{"compound": "SrZrO3", "space_group": "Imma", "system": "+3.6% shear strain between [010] and [001]", "method": "rigid-ion Morse (force field)", "E(ε) − E(0) [meV atom⁻¹]": 3.975, "tangential stress [GPa]": 2.506}